Computed values

With r2SCAN+D3(BJ), we obtain for the Znᵢ[0] defect in Hg₂Zn₃S₃Se₂ (R3m) (40-atom host supercell) a net spin moment of the cell of 0.000 μB and a largest spin moment on one atom of 0.000 μB. Calculations on Pd substituting for Ag in Ca2AgSi3 (Fmmm) (1 in 4) with r2SCAN yield a density of states within about 0.4 eV of the Fermi level of 0.225 states/eV per atom. Calculations on a (100)-oriented Sn₅As₄P surface (I4/mmm) (8.0 Å slab) with PBEsol yield a calculated band gap of 0.00 eV. With PBEsol, we obtain for the Ga_Ge defect (site 1 of 2) in Y₈AuGe₅ (I-4) (1/10 substitution) a density of states within about 0.4 eV of the Fermi level of 0.653 states/eV per atom. Calculations on the V_Sr[0] defect in Sr₂Pt₃PdAl₄ (P-4m2) (30 atoms per supercell, pure elements as reference) with rSCAN (remark: doubtful: it includes the strain energy of another functional's geometry) yield a defect formation energy of 3.16 eV. Calculations on the Cd_Mg[0] defect (site 2 of 2) in Mg₂CdZn₅O₈ (P3m1) (48-atom host supercell) with r2SCAN+D3(BJ)+SOC yield a calculated widest gap near the Fermi level of 0.751 eV and a calculated gap between filled and empty levels of 0.751 eV. With HSE12+SOC, we obtain for a (10-10)-oriented PbSe surface (P6₃/mmc) (3.6 Å slab) (remark: doubtful: it includes the strain energy of another functional's geometry) a surface energy of 0.42 J/m². With r2SCAN, we obtain for a (110)-oriented ZrTi₂Ru₃ surface (P4/mmm) (4.4 Å slab) a work function of 4.25 eV. With PBEsol, we obtain for PdAgF₄ (P2₁/c) a volume of 14.3 Å³ per atom. Calculations on ilmenite MgTiO₃ with HSE06 yield a calculated smallest direct gap of 5.392 eV. Measurements on it find a band gap of 3.7 eV (298 K). With AM05, we obtain for the Cl_Se defect (site 2 of 4) in KAsSe₂ (Cc) (1/16 substitution) a net spin moment of the cell of 1 μB and a largest spin moment on one atom of 0.365 μB. Calculations on a (110)-oriented V₄Pt₅Au surface (P4/mmm) (3.8 Å slab) with PBEsol+DMFT yield a largest lasting moment of a d shell in the paramagnet of 0.833 μB, a largest instantaneous moment of a d shell of 2.115 μB and a mass enhancement of the quasiparticles of 1.584. With r2SCAN, we obtain for a (101)-oriented V₃Fe₂ surface (P4/mmm) (11.2 Å slab) (remark: doubtful: two programs disagree under PBEsol) a net moment of 0.50 μB per atom. Calculations on a (10-11)-oriented HfNi₆Ge₆ surface (P6/mmm) (7.6 Å slab) with BEEF-vdW (remark: doubtful: it includes the strain energy of another functional's geometry) yield a surface energy of 1.18 J/m². Calculations on a (10-10)-oriented PdAu₃ surface (P6₃/mmc) (9.8 Å slab) with PBEsol yield a surface energy of 1.16 J/m². Calculations on LaScLu₂S₆ (Pmn2₁) with HSE12s yield a calculated band gap of 3.02 eV.